Q: What does HSE give for the (Si_Hf–Si_Hf) defect complex in hafnon (HfSiO4) (charge +2, spin 1, about C1 symmetry, nucleus: O with 1 Si at 1.70 Å and 1 Hf at 2.36 Å, with the most spin)?
A: The isotropic ¹⁷O hyperfine coupling a is -20.2 MHz, the axial ¹⁷O hyperfine coupling b (A∥ = a + 2b) is -65.6 MHz, the quadrupole coupling eQVzz/h of ¹⁷O is -14.9 MHz, the field-gradient asymmetry η is 0.33, the net spin on the atom (in its Voronoi cell) is 0.897 electrons and the net s spin on the atom (in its PAW sphere) is 0.012 electrons.

Task: estimate the r2SCAN+rVV10 result for an N atom (in NH2; bonded to 2 H, and to 2 Co of the surface) of the adsorbed product of the step NH3 → NH2* + H* (NH3 dissociates at a bond to H) on adsorbate-free Co(0001) (coverage = 1.19/nm2) (remark: the product may have lower forms).
Answer: bond length N-H 1.02 Å, shortest bond length N-Co (to the surface) 1.94 Å, longest bond length N-Co (to the surface) 2.00 Å and height above the adsorbate-free surface's top heavy atom 1.7 Å

Q: What does dielectric-dependent r2SCAN hybrid on r2SCAN geometries give for Sn on Si's site at the Si core of the Lomer edge dislocation in SiC (F-43m) (Burgers vector 1/2⟨110⟩, line along ⟨110⟩, glide plane (001), core structure: 5/7 ring, one defect per 12.3 Å of line) (remark: the same calculation in r2SCAN missed its lab check in Si; the crystal between the cell's cores is strongly sheared)?
A: The binding energy to the dislocation (positive if they attract, charge 0) is 1.45 eV.

Q: What does HSE06-D3(BJ)//r2SCAN+rVV10 give for the reaction Zr(HCOO)2* + F* + HCOOH(g) → Zr(HCOO)3* + HF(g) at the added Zr atom (originally bonded to 6 F) on β-ZrF4(100) plus one ZrF4 formula unit (1.54 nm² supercell) (remark: not checked against measurements)?
A: The reaction energy of the ligand's uptake is -0.18 eV.